At the r2SCAN+rVV10 level, yttrium scandium iodide (YScI₆) in C2 shows an electron effective mass at 14° from the normal to the bc plane of 1.5 m₀, a me*[010] of 1.6 m₀ and a me* at 14° from c of 2.5 m₀.
According to r²SCAN, CdTiSiO₅ in C2/c has a me* along [101̄] of 0.79 m₀, an electron effective mass at 6° from [101] of 1.1 m₀ and a me*[010] of 1.2 m₀.